DFT results

N on O's site next to Zr on Ga's site in beta-Ga2O3 (space group C2/m) (in its lowest form at each charge) was studied in r2SCAN (remark: the pair may not be bound; not checked against measurements), where its minimum principal component of the elastic dipole tensor, charge state +2, Fermi level at the valence band maximum (positive for expansion) equals -0.8 eV, its middle eigenvalue of the elastic dipole tensor, charge state +2, E$_{F}$ at the valence band maximum (positive for lattice expansion) equals 16.6 eV and its highest elastic dipole principal value for the defect with charge +2, Fermi level at the top of the valence band (expansion positive) equals 17.0 eV.